DFT results

SevenNet-l3i5 (machine-learned potential) gives KLiBi2O6 (R32, rhombohedral) (in the KLiNb2O6 lattice) a lowest Γ-point phonon frequency excluding acoustic modes (imaginary reported as negative) of -200.4 cm^-1.

PBE gives CdZnS2 (R3m, rhombohedral) an energy relative to the P-4m2 ordering of 13.90 meV per atom.